Compound & Space group & System & Theory & Remark & Result \\
\hline
ferroelectric orthorhombic hafnium oxide & - & substitutional C impurity at the O site next to a substitutional Zr impurity at the Hf site, charge +1, spin 1/2, on the O site with 4 Hf at a mean 2.18 Å, about C1 symmetry, nucleus: O with 2 Hf at 2.03 to 2.08 Å and 1 Zr at 2.24 Å, 2.56 Å from the atom with the most spin & HSE & the electron may be partly the host's own & ¹⁷O A_iso -20.1 MHz; anisotropic ¹⁷O hyperfine coupling constant b (A∥ = a + 2b) -6.40 MHz; CQ(¹⁷O) 1.90 MHz; quadrupole asymmetry parameter 0.18; integrated spin magnetization in the atom's Voronoi volume 0.043 electrons; s contribution to the site's PAW-sphere spin magnetisation 0.002 electrons \\
alpha-Al2O3 & R-3c & C on O's site next to Ga on Al's site, charge +3, spin 1/2, about C1 symmetry, nucleus: O with 3 Al at 1.82 to 1.96 Å and 1 Ga at 1.91 Å, 2.69 Å from the atom with the most spin & r²SCAN on HSE06 geometries & in a test radical the isotropic part was over 25% off the all-electron value & ¹⁷O A_iso -13.7 MHz; anisotropic ¹⁷O hyperfine coupling constant b (A∥ = a + 2b) -6.92 MHz \\